vdW-DF2 run on Y₆LuGaO (space group F4̄3m, No. 216) (remark: doubtful: it includes the strain energy of another functional's geometry) finished: Y₆Ga₂O–Y₆Lu₂O mixing energy (Fm3̄m endmembers as reference) = 23.71 meV atom⁻¹